Computed values

Q: What does GGA-PBEsol give for CoNi2Cu2 (R-3m) (-0.5% biaxial strain in the (0001) plane)?
A: The strain normal to the (0001) plane is 0.328 %.

Q: What does GGA-PBE give for ordered Cd0.5Hg0.5Se0.5Te0.5 (Pmm2)?
A: The energy of formation is -0.35 eV/atom.

Task: estimate the HSE06@PBE result for ordered ZnS0.625Se0.375 (P3m1) (+2% biaxial strain in the (0001) plane, other dimensions held).
Answer: calculated smallest direct gap 2.396 eV

In the lab, Ni3Fe (Pm-3m) shows an ordered moment of 2.97 μB (Cu3Au type (L1_2), for Fe, 298 K, neutron diffraction and magnetization).
Q: What does r²SCAN give for L12 Ni3Fe?
A: The density of states within about 0.2 eV of the Fermi level is 0.600 states/eV per atom, the mean Fermi velocity is 3.814 10⁵ m/s, the spin polarisation near the Fermi level is -58.01 % and the largest spin moment on one atom is 3.191 μB.

Q: What does r²SCAN give for SnSSe (C2)?
A: The lattice constant a is 12.97 Å, the lattice constant b is 7.548 Å, the lattice constant c is 7.554 Å, the density is 5.002 g/cm³, the mean distance to the nearest neighbour is 2.628 Å and the β of the conventional cell is 124.4 °.

Task: estimate the GGA-PBE result for Os2CdZn4Ga (R-3m) (at 16 GPa).
Answer: density of states within about 0.2 eV of the Fermi level 0.356 states/eV per atom

Task: estimate the vdW-DF-C09 result for WMoN2 (P-6m2).
Answer: density of states within about 0.4 eV of the Fermi level 0.456 states/eV per atom

Task: estimate the GGA-PBE result for ScTaO4 (Cmmm).
Answer: density 6.580 g/cm³, mean distance to the nearest neighbour 2.013 Å, lattice constant a 6.720 Å, lattice constant b 6.940 Å, lattice constant c 3.137 Å and mean distance from the Sc site to its 6 nearest neighbours 2.122 Å

Q: What does GGA-PBE give for CoAg2Cu (P-6m2) (+1% biaxial strain in the (0001) plane)?
A: The net moment is 0.44 μB/atom.

Task: estimate the GGA-PBEsol result for W2Ir3Co3 (Amm2).
Answer: volume 13.0 Å³/atom

Task: estimate the r²SCAN result for ordered CoS0.5Se0.5 (P4mm) (remark: doubtful).
Answer: net moment 0.23 μB/atom

Task: estimate the PBE+D3(BJ) result for ZnCdSn2O6 (R3).
Answer: hole mass (harmonic mean over directions) 2.641 m_e